* Ti3InB4 (P-6m2): DFT-PBE shear elastic modulus 147 GPa, elastic modulus 344 GPa